DFT results

GW (G0W0 from r2SCAN) gives Li2SrI4 (C2/m) (on the lattice of Li2CaI4) a calculated min. direct gap of 6.427 eV. DFT-PBEsol predicts that cristobalite-type AlO4P (I-4) ((001) plane strained biaxially by -3%) has a calculated min. direct gap of 5.861 eV. DFT-HSE06 gives GaAl6BN8 (P-4m2) (-1% biaxial strain in the (001) plane) a calculated min. direct gap of 4.492 eV. DFT (LDA) predicts that ordered Rb0.5Cs0.5ScTe2 (P-6m2) has a calculated min. direct gap of 1.243 eV.